Simulation summary

We ran LAK on r2SCAN geometries on an O atom (bonded to 2 Ga and 1 Zn; 3.42 Å from the defect) at interstitial H (charge -1; as H on metal; nearest metals Ga at 1.6 Å, Zn at 2.1 Å, Ga at 3.2 Å, Zn at 3.4 Å and In at 3.7 Å) in amorphous InGaZnO4 with a low mass density of 4.75 g cm⁻³ (remark: such values missed their lab check; a learned potential made the glass; usually not the lowest form at this charge) and found that its quadrupole coupling C_Q of ¹⁷O is 4.27 MHz. When an O atom (bonded to 2 In and 1 Ga; 2.68 Å from the defect) at an O vacancy holding two H (charge 0; as two H on metals; the missing O was bonded to 2 Ga and 1 Zn; nearest metals Ga at 1.9 Å, Zn at 1.9 Å, Ga at 2.2 Å, Ga at 2.8 Å and In at 3.6 Å) in amorphous InGaZnO_x (In/Ga/Zn molar ratio 2/1/1) is calculated with HSE06 on r2SCAN geometries (remark: such values missed their lab check; a learned potential made the glass; includes a lasting rearrangement of the glass), the quadrupole coupling C_Q of ¹⁷O is 5.85 MHz. When an O atom (bonded to 4 Zn; 3.52 Å from the defect) at an O vacancy holding one H (charge -1; as H on metal; the missing O was bonded to 4 Zn; nearest metals Zn at 1.1 Å, Zn at 1.6 Å, Zn at 2.2 Å, Zn at 3.2 Å and Zn at 3.3 Å) in amorphous InGaZnO_x (In/Ga/Zn molar ratio 1/1/4) is calculated with LAK on r2SCAN geometries (remark: such values missed their lab check; a learned potential made the glass; metals trap two of the electrons, and in HSE06 such forms are almost never as stable as charge +1; includes a lasting rearrangement of the glass), the quadrupole coupling C_Q of ¹⁷O is 3.66 MHz. We ran HSE06 on r2SCAN geometries on an O atom (bonded to 2 In and 1 Zn; 3.17 Å from the defect) at an O vacancy (charge 0; the missing O was bonded to 1 Ga and 2 Zn; nearest metals Ga at 1.5 Å, Zn at 1.6 Å, Zn at 1.7 Å, Zn at 3.2 Å and Ga at 3.3 Å) in amorphous In-Ga-Zn oxide (In:Ga:Zn = 1:1:2) (remark: such values missed their lab check; a learned potential made the glass) and found that its quadrupole coupling C_Q of ¹⁷O is 3.12 MHz. We ran LAK on r2SCAN geometries on an O atom (bonded to 1 In and 3 Zn; 3.38 Å from the defect) at an O vacancy (charge +2; the missing O was bonded to 1 In, 1 Ga and 2 Zn; nearest metals Zn at 2.0 Å, Ga at 2.1 Å, In at 2.3 Å, Zn at 2.8 Å and Zn at 3.0 Å) in amorphous InGaZnO_x (In/Ga/Zn molar ratio 5/1/6) (remark: such values missed their lab check; a learned potential made the glass) and found that its quadrupole coupling C_Q of ¹⁷O is 2.66 MHz. When an O atom (bonded to 2 In and 2 Zn; 2.93 Å from the defect) at interstitial H (charge +1; as a hydroxyl; nearest metals Zn at 2.3 Å, In at 2.6 Å, In at 2.7 Å, In at 2.8 Å and In at 2.9 Å) in amorphous In-Ga-Zn oxide (In:Ga:Zn = 5:1:3) is calculated with r2SCAN meta-GGA (remark: such values missed their lab check; a learned potential made the glass), the quadrupole coupling C_Q of ¹⁷O is 0.98 MHz and the field-gradient asymmetry η is 0.88. We ran LAK on r2SCAN geometries on an O atom (bonded to 3 In and 1 Zn; 3.45 Å from the defect) at an O vacancy holding one H (charge +1; as H on metal; the missing O was bonded to 2 In and 2 Zn; nearest metals Zn at 2.0 Å, In at 2.1 Å, In at 2.4 Å, Zn at 2.6 Å and Zn at 3.1 Å) in amorphous InGaZnO_x (In/Ga/Zn molar ratio 3/1/1) (remark: such values missed their lab check; a learned potential made the glass) and found that its quadrupole coupling C_Q of ¹⁷O is 1.61 MHz. We ran r2SCAN meta-GGA on an O atom (bonded to 2 In and 1 Ga; 2.69 Å from the defect) at an O vacancy holding two H (charge 0; as two H on metals; the missing O was bonded to 4 In; nearest metals In at 2.2 Å, In at 2.2 Å, In at 2.2 Å, In at 2.3 Å and In at 3.7 Å) in amorphous InGaZnO_x (In/Ga/Zn molar ratio 4/1/1) (remark: such values missed their lab check; a learned potential made the glass; includes a lasting rearrangement of the glass) and found that its quadrupole coupling C_Q of ¹⁷O is 4.74 MHz and its field-gradient asymmetry η is 0.31. We ran LAK on r2SCAN geometries on an O atom (bonded to 1 In and 3 Ga; to 1 In and 2 Ga without the defect; 3.99 Å from the defect) at an O vacancy (charge +2; the missing O was bonded to 3 Ga; nearest metals Ga at 2.5 Å, Ga at 2.7 Å, Ga at 3.3 Å, Zn at 3.3 Å and Zn at 3.4 Å) in amorphous In-Ga-Zn oxide (In:Ga:Zn = 1:2:1) (remark: such values missed their lab check; a learned potential made the glass; includes a lasting rearrangement of the glass) and found that its quadrupole coupling C_Q of ¹⁷O is -3.22 MHz. When an O atom (bonded to 3 Ga at 1.89 to 1.95 Å) in amorphous In-Ga-Zn oxide (In:Ga:Zn = 2:3:1) (defect-free, quenched sample 2) is calculated with HSE06 on r2SCAN geometries (remark: such values missed their lab check; a learned potential made the glass), the quadrupole coupling C_Q of ¹⁷O is 4.98 MHz. We ran HSE06 on r2SCAN geometries on an O atom (bonded to 1 In, 1 Ga and 2 Zn at 1.89 to 2.15 Å) in amorphous InGaZnO_x (In/Ga/Zn molar ratio 1/3/2) (pristine, quenched model 1) (remark: such values missed their lab check; a learned potential made the glass) and found that its quadrupole coupling C_Q of ¹⁷O is 2.30 MHz. When an O atom (bonded to 1 In, 1 Ga and 2 Zn; 3.45 Å from the defect) at interstitial H (charge -1; as a hydroxyl; nearest metals Zn at 2.4 Å, Zn at 2.4 Å, Zn at 2.6 Å, In at 2.6 Å and In at 2.7 Å) in amorphous InGaZnO_x (In/Ga/Zn molar ratio 3/1/2) is calculated with LAK on r2SCAN geometries (remark: such values missed their lab check; a learned potential made the glass; it may ionize in a larger cell; metals trap two of the electrons, and in HSE06 such forms are almost never as stable as charge +1), the quadrupole coupling C_Q of ¹⁷O is 2.00 MHz. We ran r2SCAN meta-GGA on an O atom (bonded to 1 In and 2 Ga; 3.47 Å from the defect) at interstitial H (charge +1; as a hydroxyl; nearest metals Ga at 2.5 Å, Ga at 2.6 Å, In at 2.7 Å, In at 3.0 Å and In at 3.0 Å) in a-InGaO (In:Ga = 1:1) (remark: such values missed their lab check; a learned potential made the glass) and found that its quadrupole coupling C_Q of ¹⁷O is 6.51 MHz and its field-gradient asymmetry η is 0.33. We ran r2SCAN meta-GGA on an O atom (bonded to 1 In, 1 Ga and 2 Zn; 3.23 Å from the defect) at interstitial H (charge -1; as a hydroxyl; nearest metals Zn at 2.4 Å, Ga at 2.5 Å, Ga at 2.6 Å, In at 2.8 Å and Ga at 2.8 Å) in amorphous InGaZnO_x (In/Ga/Zn molar ratio 2/1/2) (remark: such values missed their lab check; a learned potential made the glass; the structure isn't a minimum in HSE06; it may ionize in a larger cell; metals trap two of the electrons, and in HSE06 such forms are almost never as stable as charge +1; includes a lasting rearrangement of the glass) and found that its quadrupole coupling C_Q of ¹⁷O is 4.45 MHz and its field-gradient asymmetry η is 0.59. When an O atom (bonded to 2 In and 1 Ga; 3.39 Å from the defect) at an O vacancy (charge 0; the missing O was bonded to 1 In and 2 Ga; nearest metals Ga at 1.5 Å, In at 1.7 Å, Ga at 2.9 Å, In at 3.0 Å and Zn at 3.2 Å) in amorphous In-Ga-Zn oxide (In:Ga:Zn = 4:2:3) is calculated with HSE06 on r2SCAN geometries (remark: such values missed their lab check; a learned potential made the glass), the quadrupole coupling C_Q of ¹⁷O is 4.63 MHz.